Calculated properties

Formula; Symmetry; System; Theory; Remark; Density of electronic states g(E) within roughly 0.4 eV on either side of the Fermi level [states/eV per atom]; Degree of spin polarisation around EF [%]; net magnetic moment of the simulation cell (spin only) [μ_B]; Largest atomic spin magnetic moment [μ_B]
Zr-Nb-Fe compound Zr2Nb3Fe; R-3m; manganese replacing niobium (Mn_{Nb}), 1 in 12; HSE12s; doubtful: it relaxed to a cell whose proportions differ from the given one's by over 8%; 0.815; 9.14; 6.446; 4.220